Computed values

compound; space group; case; theory; remark; result
dried amorphous SiO2 with strained, exposed Si sites, 1.4 free OH/nm² and adsorbed SiH4; -; coverage 0.69 per nm², intact; RPA@PBEsol//r2SCAN+rVV10; "not checked against measurements; one small patch, and a learned potential made the glass; the surface is metastable, as it has a lower form; at best metastable, as a reacted form is lower in r2SCAN+rVV10"; electronic adsorption energy ΔE_ads, exothermic negative -0.16 eV
gas-phase reaction In(nPr)Cl2 → InHCl2 + propene; -; -; transition-state theory on r2SCAN-D4//PBE0-D3(BJ); not checked against measurements; "log10 of the first-order rate coefficient at the high-pressure limit, in s⁻¹, at 200 °C -7.3; log10 of the first-order rate coefficient at the high-pressure limit, in s⁻¹, at 300 °C -3.7; log10 of the first-order rate coefficient at the high-pressure limit, in s⁻¹, at 400 °C -1.2"
cubic Ir (iridium); Fm-3m; silicon substitutional; LAK + defect scattering theory; -; dρ_0/dc (c → 0) 4.11 μΩ cm per at.%
4H-SiC (space group P6₃mc) in which As replaces 2.08% of the C atoms (1.0×10²¹ cm⁻³); -; periodic array of neutral dopants, site beside 4 Si (hexagonal), at the undoped r2SCAN lattice, site symmetry 3m, no spin-orbit coupling; HSE06 on r2SCAN geometries; "this method missed its lab check; another form is close in energy, and other methods may prefer it"; "calculated ΔEg (undoped host, same electron density, jellium background) -0.034 eV; optical mass of the pristine host at the same free-electron density with compensating jellium 0.416 m₀; bare free-carrier plasmon energy of the impurity-free host with the same number of added electrons in jellium 1.83 eV"
amorphous Al2O3 with 7.2 OH per nm²; -; "reaction C3H7Cl2OSi* + H2 → C3H8Cl2OSi + H* at a full inhibitor layer of trichloro(propyl)silane (bound by Si(nPr)Cl3 + H* → SiC3H7Cl2* + HCl; 2.7 per nm²), 1.11 nm² cell"; rev-vdW-DF2//r2SCAN+rVV10; "r2SCAN+rVV10 missed its lab check on layers' densities and losses; one patch of a glass that a learned potential made; the slab has a lower form"; "surface reaction barrier starting from the adsorbed state 2.18 eV; transition-state energy referenced to the reactants at infinite separation 2.05 eV; ΔE, separated reactants → adsorbed products 2.02 eV; E(separated products) − E(separated reactants) 2.28 eV; by-product desorption energy 0.26 eV"
tetragonal CuAuSn; I4/mmm; r2SCAN structure; r2SCAN + SOC + Boltzmann transport with a constant mean free path; not checked against measurements; "transverse orbital magnetoresistance Δρ/ρ at Bλ = 100 T nm (averaged over three axes) 1.6 %; transverse orbital magnetoresistance Δρ/ρ at Bλ = 1000 T nm (averaged over three axes) 38 %; three-axis-averaged longitudinal orbital magnetoresistance at Bλ = 100 T·nm 0.52 %; three-axis-averaged longitudinal orbital magnetoresistance at Bλ = 1000 T·nm 11 %"
the reaction MoOCl4* + Si* → MoOCl3* + SiCl* on Si-terminated Mo3Si(110); -; -; harmonic transition-state theory on RPBE//rev-vdW-DF2; -; "log₁₀(k1/s⁻¹), forward step, per site with θ = 1 for each adsorbed reactant, T = 200 °C 7.6; log₁₀(k1/s⁻¹), forward step, per site with θ = 1 for each adsorbed reactant, T = 300 °C 8.5; log₁₀(k1/s⁻¹), forward step, per site with θ = 1 for each adsorbed reactant, T = 400 °C 9.2; log10 of the reverse rate constant in s⁻¹ at 300 °C, per site at unit coverages 5.7"
HCl on GaAs(100) (2×2) with As dimers each bearing a single H; -; coverage 0.78 per nm², intact; ωB97M-V//r2SCAN+rVV10; not checked against measurements; electronic adsorption energy ΔE_ads, exothermic negative -0.32 eV
Ru(CH3CH)(ads) on Ru(10-11); -; -; RPBE//rev-vdW-DF2; the same calculation in rev-vdW-DF2 missed its lab check; formation energy relative to Ru(s), CH4(g) and H2(g) 2.43 eV
the gas-phase reaction MoOF4 + Si(OH)2(OSiH3)2 → Mo(OSi(OH)(OSiH3)2)(OH)F4; -; "second reactant: a molecular model of a geminal silanol; surface modeled: silica"; ωB97X-D3(BJ); -; "Hirshfeld partial charge on the Mo atom of the first reactant 1.13 e; r(H-O) for the reacting bond of reactant 2 0.96 Å; Mayer bond order (MBO) of the reactive H–O bond in the second reactant 0.93"
non-crystalline In–Ga–Zn oxide with [In]:[Ga]:[Zn] = 1:3:6; -; "O atom (bonded to 1 Ga and 3 Zn; 2.83 Å from the defect) at interstitial H (charge -1; as H on metal; nearest metals Zn at 1.6 Å, Zn at 1.6 Å, In at 2.7 Å, Zn at 3.1 Å and Zn at 3.2 Å)"; r2SCAN meta-GGA; "such values missed their lab check; a learned potential made the glass; usually not the lowest form at this charge; includes a lasting rearrangement of the glass"; "oxygen-17 quadrupolar coupling C_Q -0.69 MHz; EFG asymmetry parameter η 0.28"
one K interstitial in phosphorus-doped silica glass with one P per eight Si; -; charge +1, Fermi level at mid-gap, mean over cells' lowest sites; r2SCAN+rVV10 on r2SCAN geometries; "not checked against measurements; the glass is a bond-switching model"; "E_sol vs. bulk K -2.68 eV; solution energy referenced to the isolated K atom -3.60 eV"
(2×1) Si(100) with H on every dimer atom, one each; -; "etch step (*Si)Si(OH)3 + H2O(g) + NH3(g) → *SiH + NH3(g) + Si(OH)4(g) (H2O breaking the last Si-Si back bond, with NH3 as the proton's relay; once the site has reacted with 2 H2O), 1.18 nm² cell"; r2SCAN+rVV10; this method missed its lab check on barriers; "E(TS) − E(adsorbed state) 0.53 eV; energy of the TS referenced to the separated reactants -0.47 eV; reverse reaction barrier with the products still adsorbed 1.29 eV; max_(i<j) (Ej − Ei) along the reaction path, including desorption 0.66 eV"
hydroxylated monoclinic HfO2(001), with 7.6 bridging OH per nm², after adsorbing 7.6 HCl per nm²; -; removal of one surface atom as H2O(g), 1.05 nm² cell; r2SCAN+rVV10; "not checked against measurements; an upper bound"; energy of removal at the most favourable site found, using surface ligands where any are needed 1.77 eV
diffusion of the Si self-interstitial along the (211) twin boundary in C11b MoSi2; -; -; RPBE; not checked against measurements; ΔE_seg (reference: same defect in bulk MoSi2, negative = segregation favored) -3.78 eV
third intermediate in the aqueous cleavage of the Si-O bond of Si(OSiH3)F2-OSiH3 (a cluster model of SiO2) by acid hydrolysis with H3O⁺; -; "3 further explicit waters, etchant at 1 mol/L, associative path; at this point: adduct"; ωB97M-V/SMD//B3LYP-D4; -; "Wiberg bond index of the Si–O bond to the leaving group 0.70; IAO-derived charge of the silicon center 2.00 e; partial charge on the leaving oxygen from intrinsic atomic orbital analysis -1.01 e"